Calculated properties

Q: What does r²SCAN+rVV10 give for CuGaGeP3 (C2221)?
A: The volume per atom is 18.8 A^3/atom.

Q: What does r²SCAN+U give for KFe3O5 (R3)?
A: The volume per atom is 15.6 A^3/atom.

Task: estimate the r2SCAN result for Mn2Al5 (P4/mbm).
Answer: volume per atom 15.0 A^3/atom

Q: What does r2SCAN give for BaCuScS3 (Cmcm)?
A: The volume per atom is 21.4 A^3/atom.

Q: What does r2SCAN give for SrPbYTaO6 (P42/n)?
A: The volume per atom is 14.3 A^3/atom.

Q: What does r2SCAN give for Sc4ZrN2 (C2/m)?
A: The volume per atom is 16.8 A^3/atom.

Q: What does r2SCAN give for Na2TcPb (P-6m2)?
A: The volume per atom is 25.1 A^3/atom.

Task: estimate the r²SCAN+rVV10 result for Ba2TeF2 (I4/mmm).
Answer: volume per atom 26.4 A^3/atom